First-principles data

r2SCAN+rVV10 run on Ta₃N₅ (amorphous), reaction Ta-N + CH3OH → Ta-OCH3 + H-N of one molecule with one Ta-N bond, before exposure to the molecule, at one Ta–N bond (1.98 Å) selected for a low-lying transition state, attacked Ta with 5 N neighbours, leaving N with 3 Ta neighbours at 95° and 159° to the bond (remark: a learned potential made the glass) finished: q_Bader(attacked Ta) = 2.49 e, Bader charge of the leaving nitrogen = -1.54 e